First-principles data

Si–O bond cleavage in SiF3-OSiH3 (SiO2 cluster model) by HF2⁻ and NH4⁺ in aqueous solution, with 3 extra water molecules treated explicitly, 1 mol L⁻¹ preassembled etchant, via an associative pathway / r2SCAN-D4/SMD//B3LYP-D4 (remark: this method missed its lab check) / Gibbs energy of the reactant complex relative to the separated reactants (25 °C): 14.7 kJ/mol / Gibbs energy of the first transition state relative to the separated reactants (Si-F forms and H transfer, 25 °C): 19.2 kJ/mol / Gibbs energy of the first intermediate relative to the separated reactants (adduct, 25 °C): -21.2 kJ/mol / Gibbs energy of the second transition state relative to the separated reactants (Si-F forms and 3 H transfers, 25 °C): -4.6 kJ/mol / Gibbs energy of the second intermediate relative to the separated reactants (adduct, 25 °C): -40.7 kJ/mol / Gibbs energy of the third transition state relative to the separated reactants (Si-O breaks, 25 °C): -18.8 kJ/mol
aqueous Mo-O scission with Cl⁻ as the etching species (MoO2(OH)-OMoO2OH cluster for MoO3), explicit solvation by 3 further H2O, 1 mol dm⁻³ etchant, mechanism in which the metal first coordinates the new ligand / LC-ωPBE-D3(BJ)/SMD//B3LYP-D4 (remark: this method missed its lab check; includes the metal's uptake of water; the metal may hold too few waters; forms with a further bridge, which can be much lower, were left out) / Gibbs energy of the reactant complex relative to the separated reactants (25 °C): -12.5 kJ/mol / Gibbs energy of the first transition state relative to the separated reactants (Mo-Cl forms, 25 °C): 22.5 kJ/mol / Gibbs energy of the intermediate relative to the separated reactants (with the bond whole and a new group other than water on the metal, 25 °C): 4.0 kJ/mol / Gibbs energy of the product complex relative to the separated reactants (25 °C): 9.1 kJ/mol
the aqueous cleavage of the Si-Si bond of SiH(SiH3)2-SiH3 (a cluster model of silicon) by water (helped by HF), 3 further explicit waters, etchant at 1 mol/L, direct path with no adduct / PBE0-D3(BJ)/SMD//B3LYP-D4 (remark: this method missed its lab check) / Gibbs energy of the reactant complex relative to the separated reactants (25 °C): 29.6 kJ/mol / Gibbs energy of the transition state relative to the separated reactants (Si-O forms, Si-Si breaks and 5 H transfers, 25 °C): 151.3 kJ/mol / Gibbs energy of the product complex relative to the separated reactants (25 °C): -4.7 kJ/mol
Zn–O scission by HF2⁻(aq) in a cluster model of In, Ga, Zn or Sn oxide such as IGZO or ITO (Zn(OH)(H2O)2–OZn(OH)(H2O)2), explicit solvation by 3 further H2O, 1 mol dm⁻³ etchant, mechanism in which the metal first coordinates the new ligand / ωB97M-V/SMD//B3LYP-D4 (remark: this method missed its lab check; includes the metal's uptake of water; the metal may hold too few waters; forms with a further bridge, which can be much lower, were left out) / Gibbs energy of the reactant complex relative to the separated reactants (25 °C): -30.1 kJ/mol / Gibbs energy of the first transition state relative to the separated reactants (Zn-F forms, 25 °C): -14.3 kJ/mol / Gibbs energy of the intermediate relative to the separated reactants (with the bond whole and a new group other than water on the metal, 25 °C): -35.3 kJ/mol / Gibbs energy of the second transition state relative to the separated reactants (Zn-O forms and Zn-O breaks, 25 °C): 9.3 kJ/mol / Gibbs energy of the product complex relative to the separated reactants (25 °C): -18.7 kJ/mol